Simulation summary

1. HfSn₂SiO₈ (Immm): PBEsol bulk modulus B0 210 GPa
2. Co₂AuSe₄ (I4₁/amd), neutral Co vacancy, 28-atom host supercell: PBEsol DOS within ~0.4 eV of EF 0.550 states/eV per atom
3. MnNi₁₄As (P4/mmm), neutral Ni vacancy (site 5 of 5), 32-atom supercell, elemental reference states: PBEsol defect formation enthalpy ΔHf 1.44 eV
4. ScAlO₃ perovskite, (100) face, 10.4 Å thick: r²SCAN theoretical smallest direct gap 3.810 eV
5. ZrTi2N4 (Cmcm): MS0 (remark: doubtful: it includes the strain energy of another functional's geometry) ΔEf -1.63 eV atom⁻¹
6. Hf₂TaSe₆ (C2/m): rVV10 cell volume per atom 25.2 Å3/atom
7. BaNiO₃ (P6₃mc), P dopant on a Ni site, 16.7% P doping: r²SCAN (remark: doubtful: the cell may not be fully relaxed) largest local spin magnetic moment μ_spin 0.444 Bohr magnetons
8. MgPbSnSe₃ (P3m1), (11-20) face, 10.3 Å thick: revTPSS electron affinity 3.74 eV
9. TaNbNi (Fddd): MACE-MPA-0 (machine-learned potential) bulk modulus B0 208 GPa
10. MnCr2TiSe6 (R3), Sn substituting for Cr (site 1 of 2), 1 in 6: HSE06 (remark: doubtful: the run may have ended in a false, metastable or unconverged electronic or spin state) net spin magnetic moment per cell 1 Bohr magnetons
11. Sc₃Se (I-4), (110) face, 7.8 Å thick: PBEsol average nearest-neighbor distance 2.746 Å, film thickness (nucleus to nucleus) 5.930 Å, min. internuclear distance 2.660 Å
12. Ca₂IrPdZn (Imm2): PBEsol DOS within ~0.2 eV of EF 0.373 states/eV per atom
13. CaPd₄In₂, (100) slab, ~12 Å thick, indexed on the ordered crystal's axes, outermost Ca replaced by Ba: PBEsol WF 3.37 eV
14. Hf₂ZrN₂ (R3m): PBEsol bulk modulus B0 201 GPa
15. Sc₇As₂Te₂ (Imm2), neutral As vacancy, 33-atom host supercell: HSE03 (remark: doubtful: the average over energy may be far from the value at the Fermi level itself, and can even change the other way) DOS within ~0.4 eV of EF 0.739 states/eV per atom
16. MnCo (Pm-3m): r²SCAN DOS within ~0.4 eV of EF 0.759 states/eV per atom, spin polarization near the Fermi level 69.81 %, largest local spin magnetic moment μ_spin 3.092 Bohr magnetons
17. Ir₄Zn₅, (110) slab, thickness ≈ 11 Å, indexed as {100} in the underlying cubic cell, Ga substituted for the outermost Zn: r²SCAN WF 5.00 eV
18. Ca₅Ga (P4/mmm), (110) face, 7.9 Å thick: vdW-DF3-opt2 theoretical energy gap 0.00 eV
19. FeBi₂HfO₆ (P2₁/c), (010) face, 6.0 Å thick: HSE06 largest local spin magnetic moment μ_spin 4.041 Bohr magnetons
20. Au₁₂In₃Sb (Fmm2): PBEsol DOS within ~0.4 eV of EF 0.304 states/eV per atom
21. B1 ScS, Ga dopant on a Sc site, site fraction 1/16: PBEsol DOS within ~0.4 eV of EF 0.471 states/eV per atom
22. CdZn₅O₆ (C222), F dopant on an O site (next to 1 Cd and 3 Zn), site fraction 1/12: r²SCAN lattice parameter along the a axis 4.671 Å, lattice parameter b 13.98 Å, lattice parameter c 4.673 Å, avg. dopant–NN distance (4 neighbors) 2.200 Å, change in cell volume per atom 2.108 %
23. In₃Al₃As₄Sb₂ (Cm), Pb dopant on an In site (next to 2 As and 2 Sb), site fraction 1/9: LDA theoretical E_LUMO − E_HOMO 0.000 eV
24. IrCo₄Al₅ (P4/mmm): PBEsol DOS within ~0.2 eV of EF 0.439 states/eV per atom
25. Ti₂PtAl₃ (P6₃/mmc): PBEsol DOS within ~0.4 eV of EF 0.966 states/eV per atom, spin polarization near the Fermi level -1.22 %, largest local spin magnetic moment μ_spin 0.088 Bohr magnetons
26. HfIrRhNi (Pmmm), neutral Rh-on-Ni antisite, 32-atom supercell, elemental reference states: r²SCAN defect formation enthalpy ΔHf -0.38 eV
27. NbMoSe₂Te₂ (P-6m2), Ta dopant on a Nb site, site fraction 1/4: r²SCAN (remark: doubtful: it includes the strain energy of another functional's geometry) substitution energy 0.10 eV
28. AuGaBrI₃ (P1), freestanding sheet, 1L: HSE06+D3(BJ) (remark: doubtful) ionization energy 6.93 eV
29. Mg₃Ge₂ (P4₃2₁2), (101) face, 9.9 Å thick: optB86b-vdW DOS within ~0.2 eV of EF 0.248 states/eV per atom
30. Mg2MnCl6, S substituting for Cl (next to 1 Mg and 2 Mn) in a sheet, 1 in 18: r²SCAN theoretical maximum bandgap in the neighbourhood of the Fermi energy 2.011 eV
31. Cs₃AlGa₂Bi₃H₃ (R3): PBEsol ΔEf -0.28 eV atom⁻¹
32. ordered MgS₀.₂Se₀.₈ (Imm2): TASK theoretical energy gap 5.01 eV